IrGe4 [P3121], Pt substituting for Ir, 1 in 6 by DFT (LDA) => N(E) within ~0.4 eV of EF 0.235 states/eV per atom